Simulation summary

Q: What does MACE-MPA-0 (machine-learned potential) give for ZnMoNb2 (space group P4/mmm)?
A: The energy of formation is -0.07 eV per atom.

Q: What does PBEsol give for AuRbCsAs (space group Ama2)?
A: The energy of formation is -0.47 eV per atom.

Task: estimate the r²SCAN result for Al2GaBAs4 (space group P3m1).
Answer: energy of formation -0.28 eV per atom

Q: What does HSE06 give for ZnAgNaS2 (space group P3m1)?
A: The energy of formation is -0.72 eV per atom.

Q: What does r2SCAN+D3(BJ) give for InCuTe2 (space group Pmn21)?
A: The energy of formation is -0.28 eV per atom.
As measured, InCuTe2 (I-42d) has a formation enthalpy of -107.1 kJ/mol.

Q: What does PET-OMat-S (machine-learned potential) give for Ta10VCr (space group C2/m)?
A: The energy of formation is 0.04 eV per atom.

Q: What does r²SCAN give for CdCuAgSiSe4 (space group I-4)?
A: The energy of formation is -0.45 eV per atom.

Q: What does PBEsol give for AuRbCsBr (space group F-43m)?
A: The energy of formation is -0.98 eV per atom.

Task: estimate the PBEsol result for Zn2CdMg2O5 (space group R3m).
Answer: energy of formation -1.82 eV per atom

Task: estimate the SevenNet-l3i5 (machine-learned potential) result for Sc4Pt3 (space group R-3m).
Answer: energy of formation -1.13 eV per atom

Q: What does r2SCAN-L give for IrCoLuGe2 (space group I-4m2)?
A: The energy of formation is -0.57 eV per atom.

Q: What does PBEsol give for CuIrTi (space group Cmcm)?
A: The energy of formation is -0.47 eV per atom.

Q: What does PBEsol give for SnHg2GeAsP3 (space group P1)?
A: The energy of formation is 0.01 eV per atom.

Task: estimate the MS0 result for WInN3 (space group P21/m).
Answer: energy of formation 0.01 eV per atom

Q: What does PET-OMAD-S (machine-learned potential) give for MgCa2S3 (space group Immm)?
A: The energy of formation is -1.95 eV per atom.

Task: estimate the LDA result for Zn3Cd2MgS6 (space group Cm) (remark: doubtful: it includes the strain energy of another functional's geometry).
Answer: energy of formation -0.88 eV per atom

Q: What does HSE06 give for Ca2Sr2As2S (space group I4/mmm)?
A: The energy of formation is -1.43 eV per atom.

Q: What does SOGGA11 give for Cd2CaRb2Te4 (space group C2/m)?
A: The energy of formation is -0.99 eV per atom.

Task: estimate the r2SCAN+D3(BJ)-ATM result for ZnC4H4O4 (space group C2) (remark: doubtful: it includes the strain energy of another functional's geometry).
Answer: energy of formation -0.84 eV per atom

Q: What does r2SCAN+SOC give for AgAlS2 (space group P-4m2)?
A: The energy of formation is -0.90 eV per atom.

Task: estimate the PBEsol result for GaInSbP (space group P4/nmm).
Answer: energy of formation 0.05 eV per atom

Task: estimate the PBEsol result for ZnNbSc2 (space group P4/mmm).
Answer: energy of formation -0.10 eV per atom

Q: What does r²SCAN give for W3V2TaC3 (space group P3m1)?
A: The energy of formation is -0.36 eV per atom.

Task: estimate the SOGGA result for HfSi (space group Cmcm).
Answer: energy of formation -0.97 eV per atom
Measurements on HfSi (Pnma) find a formation enthalpy of -142 kJ/mol (298 K).

Task: estimate the vdW-DF-C09 result for Ni3IrY2 (space group R-3m).
Answer: energy of formation -0.60 eV per atom

Q: What does MS-B86bl give for Zr2YMgC (space group P4/mmm)?
A: The energy of formation is -0.30 eV per atom.

Q: What does LAK give for Al2K2P2S (space group C2/m) (remark: doubtful: it includes the strain energy of another functional's geometry)?
A: The energy of formation is -0.99 eV per atom.

Task: estimate the r²SCAN result for ordered Sr1.5Ca0.5Mg (space group P4/mmm).
Answer: energy of formation -0.03 eV per atom

Task: estimate the HSE06 result for InZnAuSc (space group F-43m) (remark: doubtful: it includes the strain energy of another functional's geometry).
Answer: energy of formation -0.50 eV per atom

Q: What does HSE06 give for Li2NaSbBr6 (space group R-3)?
A: The energy of formation is -1.31 eV per atom.

Task: estimate the r²SCAN result for Pb2SbBr (space group R-3m).
Answer: energy of formation -0.51 eV per atom

Task: estimate the HSE06 result for ReVP2 (space group P-3m1).
Answer: energy of formation -0.64 eV per atom